DFT results

CaNiAsN [P4/nmm], (100) surface, 5.5 Å film
functional: PBEsol
workfunction: 3.2 eV

InRuSc [No. 107], (110) facet, 9.5 Å film
functional: r2SCAN
workfunction: 4.2 eV

NiS2 (nickel disulfide) [No. 58], (100) facet, 4.5 Å film
functional: r2SCAN+rVV10
workfunction: 5.0 eV

Al3Ga8 [No. 12], (100) facet, 12.8 Å film
functional: LDA
workfunction: 4.5 eV

Sc3NiAl3Si2, (10-10) film, about 11 Å thick (on the ordered crystal's own axes), with Ti for the outermost Sc
functional: PBEsol
workfunction: 3.9 eV

Bi2S2Se, As substituting for Se in a sheet, 1 in 7
functional: PBEsol
workfunction: 6.2 eV

NbZr3Te8 [No. 166], nanosheet, 1 layer
functional: r2SCAN
remark: doubtful
workfunction: 4.8 eV

Cu5Rh, thin (010)-oriented layer, about 7 Å thick, with Pt for the outermost Cu
functional: HSE06
workfunction: 5.6 eV

PtRh4Mg5 [No. 123], (110) facet, 8.7 Å film
functional: PBEsol
workfunction: 4.3 eV

Mo4W3Ta2 [No. 164], (11-20) facet, 6.7 Å film
functional: r2SCAN
workfunction: 4.7 eV

ZnCaBa4 [No. 123], (101) facet, 8.0 Å film
functional: PBEsol
workfunction: 2.4 eV

AlPd4Sc5 [No. 123], (110) facet, 4.6 Å film
functional: HSE06
workfunction: 3.4 eV

Co2CaSi2 [No. 139], (100) facet, 7.7 Å film
functional: PBEsol
workfunction: 4.1 eV

Rh2RuZr3 [No. 164], (10-10) facet, 15.9 Å film
functional: LDA
workfunction: 3.9 eV

TaRh2Ga [P4/mmm], (110) surface, 4.1 Å film
functional: vdW-DF2
workfunction: 4.7 eV

InAuCuBi [P3m1], (11-20) surface, 6.5 Å film
functional: MS-PBEl
workfunction: 4.3 eV